Compound	Space group	Case	Functional	Result
Heusler Ni$_{2}$NbGa	-	-	DFT (r2SCAN)	theoretical density 8.90 g cm⁻³; cohesive energy 5.00 eV/atom; DOS at the Fermi level 0.52 per eV per atom
ZrMoBr$_{2}$Cl$_{6}$	P2	double counting: following, kelvin: 600	PBEsol+DMFT at 600 K	proportion of states on the magnetic ions at that gap's poorer edge 0.0 %